When CaCrSi2O6 [C2/c] is calculated with derived from the RPA on the spins' coupling (on r²SCAN+U's orbitals), the lead of the best antiparallel order over parallel spins by the RPA is 21 meV per magnetic atom.
We ran rev-vdW-DF2 on CsRb2I2 [P4/nmm] and found that its energy of formation is -1.21 eV per atom.
We ran r2SCAN meta-GGA on Mn2NiAs2 [P-4m2] and found that its largest atomic moment is 3.81 μB, its magnetisation is 0.00 T, its size of the spin polarisation at Fermi level is 0.00 % and its lead of parallel spins over the best other order is -21 meV per magnetic atom.
When Pt2SnVSe6 [P3m1] is calculated with r²SCAN+rVV10, the energy of formation is -0.50 eV per atom.
We ran r2SCAN meta-GGA on TiGe5 [P2_1/m] and found that its energy of formation is -0.13 eV per atom.
When rhombohedral BiFeO3 [R3c] is calculated with r2SCAN meta-GGA, the shear modulus is 37 GPa and the Young's modulus is 99 GPa.
We ran r2SCAN meta-GGA on L10 FeNi and found that its density is 8.52 g/cm³, its energy above competing phases is -8 meV/atom, its cohesive energy is 4.76 eV/atom and its states at Fermi level is 0.61 per eV per atom. As measured, FeNi (tetrataenite, P4/mmm) has a density of 8.275 g/cm³ (calculated from cell).
We ran AFQMC on cohesion (with the RPA's size correction) on LiBe4N3 [Cmcm] and found that its cohesive energy by AFQMC is 4.81 eV per atom and its share of the cohesive energy that comes from correlation is 31 %.
When Mg5VO6 [P4/mmm] is calculated with r2SCAN meta-GGA, the density is 3.94 g/cm³, the energy above competing phases is 15 meV/atom and the cohesive energy is 5.36 eV/atom.
We ran r2SCAN meta-GGA on Ce2CoSe4 [P2_1] and found that its net moment is 0.00 μB per atom.
We ran HSE06 hybrid DFT on MgCdO2 [I4_1/amd] and found that its calculated band gap is 2.04 eV.
When Cu2P2O7 [P-1] is calculated with HSE06 hybrid DFT, the calculated band gap is 4.01 eV.
We ran r²SCAN+rVV10 on AuCAs [P2/m] and found that its volume is 16.4 Å³ per atom.
When LaCo4B [P6/mmm] is calculated with r2SCAN meta-GGA, the bulk modulus is 138 GPa.
We ran r2SCAN meta-GGA on K4BeP2 [Fdd2] and found that its density is 1.72 g/cm³, its energy above competing phases is 41 meV/atom and its cohesive energy is 2.47 eV/atom.
When Ni3Ga2Sb4 [P-3m1] is calculated with r²SCAN+rVV10, the energy of formation is -0.10 eV per atom.